Simulation summary

aqueous [La(HO2)3(H2O)3], roughly tricapped trigonal prismatic, singlet, ligand bound by 3 O and 3 OH, protonated at coordinated O ×3; ligand, in any protonation state: peroxide / B3LYP-D4/C-PCM with 12 explicit outer waters / mean bond length from La to the ligand's O: 2.486 Å / mean bond length from La to the ligand's OH: 2.660 Å / mean bond length from La to water: 2.681 Å / number of hydrogen bonds donated to the outer waters: 9 / number of hydrogen bonds accepted from the outer waters: 9